First-principles data

As measured, SiO2 (amorphous) has an ionisation energy of 9.4 eV. Within r2SCAN, the (001) α-cristobalite SiO2 surface (5.3 Å film) is found to have an IP of 8.26 eV. The (100) surface of GaAlN2 (P-4m2) (14.1 Å film) was studied in PBEsol, where its IP equals 5.73 eV.